crystal & symmetry & system & functional & remark & result \\
\hline
MgPb2SnTe2S2 & P2/m & - & TM & doubtful: the cell and its end members may not have kept one structure & energy of mixing from MgPb2SnTe4 and MgPb2SnS4 in the P2/m structure 86.92 meV/atom \\
Zr2Nb2VN5 & P3m1 & on the lattice of Ta2Nb2VN5 & rSCAN & - & density of states within about 0.2 eV of the Fermi level 0.324 states/eV per atom \\
Pb$_5$Mg$_2$S$_4$Se$_3$ & R3m, no. 160 & - & DFT-HSE06 & - & energy of formation -0.8 eV per atom \\
In$_5$P$_2$As$_2$Sb & Cm, no. 8 & - & HISS+SOC & - & theoretical band gap 0.8 eV \\
BiAs3S6 & Pmc21 & - & PET-OMAD-S+D3(BJ) (machine-learned potential) & - & volume 20 Å³ per atom \\
SrCaF2 & R-3m & - & DFT-HSE06 & without LO-TO splitting & top optical phonon 308 cm⁻¹ \\
CdMg$_2$Se$_2$Te & Cmc2$_1$, no. 36 & -3% axial strain in the [100] direction & DFT-PBEsol & - & lowest optical phonon at the zone centre (negative if imaginary) 35.84 cm⁻¹; mean electronic relative permittivity 5.881; long-wavelength refractive index (mean over directions) 2.425 \\
LiNbPtHg & F-43m & - & DFT-HSE06 & - & theoretical band gap 1.1 eV \\